At the r2SCAN on HSE06 geometries level, Os on Zr's site in monoclinic ZrO2 [P21/c] (charge -3, spin 1/2, about C1 symmetry, nucleus: Zr with 7 O at 2.06 to 2.22 Å, 3.55 Å from the atom with the most spin) (remark: hardly checked against measurements for such a metal; this charge is never the stable one; the isotropic part lacks core polarization; in a test radical the isotropic part was over 25% off the all-electron value) shows an anisotropic component (A∥ − A_iso)/2 of the ⁹¹Zr hyperfine tensor of -0.86 MHz.

At the r2SCAN on HSE06 geometries level, a strontium dopant on a hafnium site adjacent to a scandium dopant on a hafnium site in HZO [Pc] (polar orthorhombic phase, Hf and Zr in alternate (001) planes, charge 0, spin 1/2, about C1 symmetry, nucleus: Zr with 7 O at 2.01 to 2.29 Å, 4.04 Å from the atom with the most spin) (remark: a lower, rearranged state exists; the isotropic part lacks core polarization; in a test radical the isotropic part was over 25% off the all-electron value) shows an anisotropic component (A∥ − A_iso)/2 of the ⁹¹Zr hyperfine tensor of -5.63 MHz.